DFT results

compound	space group	case	observed	theory	remark	result
BaSrMnWO6	F-43m	at 12 GPa	-	PBEsol	doubtful: the run may have ended in a false, metastable or unconverged electronic or spin state	a-axis length 7.761 angstrom; crystallographic density Dx 7.952 g cm⁻³; ⟨dNN⟩ 2.092 angstrom; minimum first-shell distance around O 1.925 angstrom; longest center-to-vertex distance in the O coordination polyhedron 1.955 angstrom; relative change in volume ΔV/V0 -11.12 %
cubic tin tetrabromide	P-43m	-	SnBr4 (P21/c): density 3.7 g/cm³ (298 K)	r2SCAN+D3(BJ)	-	a-axis length 5.670 angstrom; crystallographic density Dx 3.992 g cm⁻³; ⟨dNN⟩ 2.456 angstrom
orthorhombic Ge2C	Imma	-	-	PBEsol	-	a-axis length 2.593 angstrom; lattice constant b 12.38 angstrom; c 5.606 angstrom; crystallographic density Dx 5.804 g cm⁻³; ⟨dNN⟩ 1.903 angstrom
tetragonal ordered Hf0.75Zr0.25O2	P-42m	ε_[001] = -1%, uniaxial	-	PBEsol	-	a-axis length 5.041 angstrom; c 5.104 angstrom; crystallographic density Dx 9.661 g cm⁻³; ⟨dNN⟩ 2.053 angstrom; minimum first-shell distance around Hf 2.041 angstrom; longest center-to-vertex distance in the Hf coordination polyhedron 2.058 angstrom